Computed values

formula  system  functional  remark  result
amorphous Si3N4 slab terminated by NH2 (4.3 nm⁻²) and NH (4.3 nm⁻²)  surface Si atom (bonded to 3 N, and to O of the adsorbate; 2.3 Å below the adsorbate-free surface's top heavy atom) beside reacted benzaldehyde (inserted into a surface Si-N bond), coverage 0.86 × 10¹⁴ cm⁻²  r²SCAN+rVV10  one small patch, and a learned potential made the glass; the surface is metastable, as it has a lower form; other products may be lower  min. Si-N bond distance 1.68 Å; longest Si-N bond distance 1.70 Å; substrate–adsorbate bond distance d(Si–O) 1.67 Å
α-PbO2-type TiO2 supercell of 8 formula units with 1 Ti replaced by Mg and another 2 by Ta  most stable of the configurations tested, unstressed  HSE06 on r²SCAN+rVV10 geometries  the same calculation in r2SCAN+rVV10 missed its lab check; these methods wrongly put other TiO2 phases below rutile; the α-PbO2-type cell's phonons weren't tested  total energy with respect to the rutile phase -5.1 meV per formula unit
H-free amorphous silicon oxycarbide with 9 at.% C (Si42C10O64 model)  reaction Si-O + HF → Si-F + H-O of one molecule with one Si-O bond, single reaction site picked for a low TS: breaking bond 1.67 Å, first shell of attacked Si 4 O, first shell of leaving O 2 Si, angle at leaving atom 133°  r²SCAN+rVV10  this method missed its lab check on reaction energies; the glass is a bond-switching model  reaction Gibbs energy at 25 °C and 1 bar partial pressure of each gas -1.33 eV; reaction Gibbs energy at 400 °C and 1 bar partial pressure of each gas -0.78 eV; reaction Gibbs energy at 900 °C and 1 bar partial pressure of each gas -0.07 eV
polar orthorhombic (Pca21) ZrO2  (111) film at 0% biaxial strain, lowest unconstrained path found for polarization reversal in 32 formula units  HSE06 on r²SCAN+rVV10 geometries  -  theoretical band gap Eg (at the transition state) 5.82 eV
H/Si(100)-(2×1) at one H per dimer atom  reaction HfCpCl3 → Hf(C5H5)Cl2* + Cl* (opening one of the surface's Si-Si bonds; HfCpCl3 = trichloro(cyclopentadienyl)hafnium), cell footprint 1.18 nm²  r²SCAN+rVV10  this method missed its lab check on barriers  activation barrier from the adsorbed state 1.75 eV; ETS relative to the separated reactants 1.28 eV
free pair of neutral beryllium and iron atoms  lowest electronic state found, head-on collision, vs. center-of-mass energy  scalar-relativistic Hartree-Fock  not checked against measurements  distance of closest approach at 3000 eV 0.1731 Å
gas-phase reaction AuCl(thf) → AuCl + THF  thf: tetrahydrofuran  a collision-limit estimate on CCSD(T)//PBE0-D3(BJ)  not checked against measurements  upper bound on log10(k∞/s⁻¹) at 200 °C 2.1; upper bound on log10(k∞/s⁻¹) at 300 °C 4.8; upper bound on log10(k∞/s⁻¹) at 400 °C 6.7
the aqueous oxidation of the Si-H bond of Si(SiH3)(CH3)(OH)-H (a cluster model of silicon with carbon) by H2O2  3 further explicit waters, etchant at 1 mol/L, multistep oxidation  r²SCAN-D4/SMD//B3LYP-D4  this method missed its lab check; in ωB97M-V/SMD it lies below a neighboring minimum, so is no barrier from that side  G_rel of the 1st TS (Si–O formation with 2-fold H transfer, 25 °C, separated reactants as reference) 72.4 kJ mol⁻¹
2H-WSe2  As_i  HSE06  a charge may not be stable; a lower state may be missing; may be too deep; a less sure level; this method missed its lab check  charge-state transition level (2+/0) referenced to the VBM 0.06 eV; charge-state transition level (2+/0) under the CBM 1.45 eV
free pair of neutral cadmium and lanthanum atoms  spin-polarized (unrestricted), lowest state found  scalar-relativistic r²SCAN  -  ⟨S**2⟩ at r = 0.8 Å 3.76; ⟨S**2⟩ at r = 0.9 Å 3.76; ⟨S**2⟩ at r = 1 Å 1.77; ⟨S**2⟩ at r = 1.1 Å 0.76; ⟨S**2⟩ at r = 1.2 Å 0.76; ⟨S**2⟩ at r = 1.3 Å 0.76
gaseous CdI2  -  PBE0-D3(BJ)  -  r(Cd-I) between the central atom and the ligand 2.579 Å; IAO net atomic charge on the central cadmium atom 1.16 e; Bader charge of the central Cd atom 0.78 e
bare Rh(111)  Si atom (in C6H14NSi; bonded to N, and to 3 Rh of the surface) of reacted SiH3(NiPr2) (split into C6H14NSi (on Rh) and 3 × H (on Rh)), coverage 1.01 per nm²  PBEsol ΔSCF on r²SCAN+rVV10 geometries  not checked against measurements; other products may be lower  ΔEB(Si 2p3/2) relative to Si bound to 3 H and N in gaseous SiH3(NiPr2), after adding the work function Φ of the adsorbate-free surface -1.65 eV